Calculated properties

1. Ta5Ge3 (space group I4/mcm): r2SCAN+rVV10 ρ$_{calc}$ 14.23 g cm⁻³, formation energy ΔE$_{cp}$ relative to the most competing phases -56 meV atom⁻¹, cohesion energy 7.18 eV atom⁻¹, electronic density of states at the Fermi level N(E$_F$) 0.37 per eV per atom